Calculations on triclinic Cl3 I9 Nb4 (P1) with r2SCAN+D4 yield a density of 5.29 g/cm³ and an energy relative to the most stable decomposition products of 26 meV per atom.
With r2SCAN+rVV10, we obtain for tetragonal Ge1 S8 Si2 Sn1 (P-4) a density of 2.97 g/cm³, an energy relative to the most stable decomposition products of 24 meV per atom and a cohesive energy Ec of 4.06 eV atom⁻¹.
Calculations on Ba3Gd2Co2O10 (P321) with r2SCAN meta-GGA yield a density of 5.09 g/cm³, an energy relative to the most stable decomposition products of 118 meV per atom and a cohesive energy Ec of 5.58 eV atom⁻¹.
Calculations on hexagonal Mn3 Os3 P1 Si2 (P-62m) with r2SCAN meta-GGA yield a density of 11.22 g/cm³, an energy relative to the most stable decomposition products of 34 meV per atom, a cohesive energy Ec of 5.58 eV atom⁻¹ and a Fermi-level density of states of 0.31 per eV per atom.
With r2SCAN+rVV10, we obtain for monoclinic Ag1 Br3 Hg1 (Cc) a density of 6.11 g/cm³, an energy relative to the most stable decomposition products of 44 meV per atom and a cohesive energy Ec of 2.13 eV atom⁻¹.
With r2SCAN meta-GGA, we obtain for hexagonal Ag1 Si1 Th1 (P-6m2) a density of 9.07 g/cm³, an energy relative to the most stable decomposition products of 17 meV per atom, a cohesive energy Ec of 4.97 eV atom⁻¹ and a Fermi-level density of states of 0.77 per eV per atom.
Calculations on NaIO3 (Pnma) with r2SCAN meta-GGA yield a density of 4.45 g/cm³, an energy relative to the most stable decomposition products of -95 meV per atom and a cohesive energy Ec of 3.13 eV atom⁻¹. In the lab, it shows a density of 4.28 g/cm³.
With r2SCAN meta-GGA, we obtain for orthorhombic In1 O4 Ta1 (P21212) a density of 8.20 g/cm³ and a cohesive energy Ec of 6.18 eV atom⁻¹.
With DFT (PBE), we obtain for orthorhombic B6 Co1 Ta3 (Pmmn) a density of 11.77 g/cm³, a cohesive energy Ec of 7.35 eV atom⁻¹ and a Fermi-level density of states of 0.25 per eV per atom.
Calculations on double perovskite Sr2CeIrO6 with DFT (PBE) yield a density of 6.96 g/cm³, an energy relative to the most stable decomposition products of -2 meV per atom, a cohesive energy Ec of 5.78 eV atom⁻¹ and a Fermi-level density of states of 0.48 per eV per atom.
With r2SCAN meta-GGA, we obtain for cubic Cs1 I3 Mg1 (Pm-3m) a density of 4.41 g/cm³, an energy relative to the most stable decomposition products of 50 meV per atom and a cohesive energy Ec of 2.66 eV atom⁻¹.
With r2SCAN meta-GGA, we obtain for Sr2La7Fe2N9 (I4/mmm) a density of 6.26 g/cm³, an energy relative to the most stable decomposition products of 24 meV per atom, a cohesive energy Ec of 5.40 eV atom⁻¹ and a Fermi-level density of states of 0.15 per eV per atom.
Calculations on tetragonal Ge1 Nd1 Pt1 (I41md) with DFT (PBE) yield a density of 10.12 g/cm³, an energy relative to the most stable decomposition products of 28 meV per atom and a Fermi-level density of states of 0.69 per eV per atom.
With r2SCAN meta-GGA, we obtain for SrAgPb (P63/mmc) a density of 7.75 g/cm³, a cohesive energy Ec of 2.94 eV atom⁻¹ and a Fermi-level density of states of 0.53 per eV per atom.
Calculations on tetragonal B1 C1 Th1 (I41/amd) with r2SCAN meta-GGA yield a density of 9.57 g/cm³, an energy relative to the most stable decomposition products of 51 meV per atom, a cohesive energy Ec of 7.11 eV atom⁻¹ and a Fermi-level density of states of 0.45 per eV per atom. In the lab, B1 C1 Th1 (P4122) shows a density of 9.47 g/cm³ (from unit cell).
With r2SCAN+rVV10, we obtain for orthorhombic Ac2 Cu1 Se4 Tl1 (Cmcm) a density of 7.06 g/cm³, an energy relative to the most stable decomposition products of 73 meV per atom and a cohesive energy Ec of 4.68 eV atom⁻¹.